{"formula": "orthorhombic CsBe₄(BO₃)₃", "sg": "Pnma", "xc": "r²SCAN", "modulus of rigidity [GPa]": 53, "Young's modulus E [GPa]": 130}
{"formula": "hexagonal antiperovskite Ba₃BiN", "xc": "r2SCAN, harmonic", "softest optical mode frequency at the Γ point (r2SCAN, negative for an unstable mode) [1/cm]": 31, "highest Γ-point phonon frequency without LO-TO splitting (r2SCAN) [1/cm]": 441, "lowest cell-doubling phonon frequency (r2SCAN, negative if imaginary) [1/cm]": 10, "r²SCAN minimum phonon frequency (negative if imaginary, otherwise set to 0) [1/cm]": 0, "max. phonon freq. (r2SCAN) [1/cm]": 441, "phonon DOS centroid (r2SCAN) [1/cm]": 117}
{"formula": "kesterite copper magnesium tin selenide", "xc": "HSE", "HSE06 hole complexity factor": 1.8, "minimum effective mass of holes over all directions at the HSE06 level [m0]": 0.79, "mh* in the heaviest direction (HSE06) [m0]": 0.79, "smallest HSE06-calculated vertical energy distance from the hole band to the next band near the VB edge [eV]": 0.00, "assured hole complexity factor calculated with the HSE06 hybrid functional": 1.8, "assured valence-band density of states effective mass at the HSE06 level [m0]": 1.16}
{"formula": "BaNi12B6", "sg": "R-3m", "case": "interstitial Be", "xc": "r²SCAN", "binding energy Eb of one inserted Be atom [eV]": -1.05, "lattice volume expansion due to a single beryllium interstitial [Å³]": 11.2, "change in total magnetic moment of the cell on adding one Be atom [μ_B]": 0.00}
{"formula": "trigonal Pt₃Te₂", "sg": "P3̄m1", "xc": "r²SCAN", "bulk modulus B [GPa]": 33}
{"formula": "rhombohedral Fe₈Al₃", "sg": "R3̄m", "xc": "GGA-PBEsol", "formation energy per atom [eV/atom]": -0.2}
{"formula": "tetragonal Mg₂HgSe₃", "sg": "I4̄m2", "xc": "DD-r2SCANH with spin-orbit coupling", "calculated energy gap [eV]": 2.4}
{"formula": "monoclinic LiH₂SeI", "sg": "P2₁", "xc": "r2SCAN+D4", "magnetic moment [μB/atom]": 0.0}
{"formula": "tetragonal Ga₄SnSb₂Te", "sg": "I4̄2m", "xc": "HSE06+D3", "formation energy per atom [eV/atom]": -0.2}
{"formula": "monoclinic Y₄C₇ (102̄)", "sg": "P2₁/c", "xc": "r²SCAN", "remark": "on (10−2), next to C and Y", "r2SCAN E_act for H₂_ads dissociation [eV]": 0.33, "H₂ dissociation barrier starting from the gas-phase molecule at the r2SCAN level [eV]": 0.18, "r2SCAN final-state (FS) energy of H₂ split into neighbouring adsorbates [eV]": -0.72, "ETS(H₂ dissociation, r²SCAN) [eV]": 0.18}
{"formula": "Pd2In", "sg": "Pnma", "case": "neutral Pd vacancy, Pd-rich", "xc": "GGA-PBEsol", "energy of formation [eV]": 1.1}
{"formula": "Sr8Y3Cu8MnNb4O32", "sg": "P1", "xc": "r2SCAN+U", "atomic volume [A^3/atom]": 12}